hafnium(IV) carbide (HfC) (Fm-3m, no. 225), Sb diffusion via vacancies, on Hf's site, paired with a vacancy of Hf, rich limits set by the pure elements or spontaneous vacancies, ignoring other compounds by optB86b-vdW on r²SCAN geometries (remark: the same calculation in r2SCAN missed its lab check; a lower path may be missing; diffusion in real samples may be far faster) => activation energy of diffusion with equilibrium vacancies, Hf-rich 11.51 eV, activation energy of diffusion with equilibrium vacancies, C-rich 10.09 eV
TiSi (Pnma), Au migration by the vacancy mechanism, on Si's site, paired with a vacancy of Si, axes b < c < a, rich limits set by the pure elements or spontaneous vacancies, ignoring other compounds by optB86b-vdW on r²SCAN geometries (remark: the same calculation in r2SCAN missed its lab check; diffusion in real samples may be far faster) => activation energy of diffusion with equilibrium vacancies, Ti-rich 4.08 eV, activation energy of diffusion with equilibrium vacancies, Si-rich 5.62 eV
rhodium aluminide (RhAl) (Pm-3m, no. 221), W diffusion via vacancies, on Rh's site, paired with a vacancy of Rh, rich limits set by the pure elements or spontaneous vacancies, ignoring other compounds by RPBE on r²SCAN geometries (remark: the same calculation in r2SCAN missed its lab check; diffusion in real samples may be far faster) => activation energy of diffusion with equilibrium vacancies, Rh-rich 5.08 eV, activation energy of diffusion with equilibrium vacancies, Al-rich 3.49 eV
iridium (Ir) (Fm-3m, no. 225), Y diffusion via vacancies, on Ir's site, paired with a vacancy of Ir by PBEsol on r²SCAN geometries (remark: the same calculation in r2SCAN missed its lab check on differences between solutes) => activation energy of diffusion with equilibrium vacancies 4.08 eV, diffusion activation energy at constant vacancy concentration 2.24 eV
zirconium(IV) carbide (ZrC) (Fm-3m, no. 225), Co diffusion via vacancies, on C's site, paired with a vacancy of C, rich limits set by the pure elements or spontaneous vacancies, ignoring other compounds by optB86b-vdW on r²SCAN geometries (remark: the same calculation in r2SCAN missed its lab check; diffusion in real samples may be far faster) => activation energy of diffusion with equilibrium vacancies, Zr-rich 1.72 eV, activation energy of diffusion with equilibrium vacancies, C-rich 2.91 eV
Mo3Al (Pm-3n, no. 223), Ru diffusion via vacancies, on Mo's site, paired with a vacancy of Mo, rich limits set by the pure elements or spontaneous vacancies, ignoring other compounds by PBEsol on r²SCAN geometries (remark: the same calculation in r2SCAN missed its lab check; an upper bound; diffusion in real samples may be far faster) => activation energy of diffusion with equilibrium vacancies, Mo-rich 6.38 eV, activation energy of diffusion with equilibrium vacancies, Al-rich 6.06 eV
Ni2Al3 (P-3m1), Si migration by the vacancy mechanism, on Al's site, paired with a vacancy of Al, rich limits set by the pure elements or spontaneous vacancies, ignoring other compounds by RPBE on r²SCAN geometries (remark: the same calculation in r2SCAN missed its lab check; diffusion in real samples may be far faster) => activation energy of diffusion with equilibrium vacancies, Ni-rich 2.68 eV, activation energy of diffusion with equilibrium vacancies, Al-rich 3.67 eV
molybdenum hemicarbide (Mo2C) (Pbcn, no. 60), Rh diffusion via vacancies, on Mo's site, paired with a vacancy of Mo, axes a < c < b, rich limits set by the pure elements or spontaneous vacancies, ignoring other compounds by RPBE on r²SCAN geometries (remark: the same calculation in r2SCAN missed its lab check; diffusion in real samples may be far faster) => activation energy of diffusion with equilibrium vacancies, Mo-rich 4.78 eV, activation energy of diffusion with equilibrium vacancies, C-rich 4.51 eV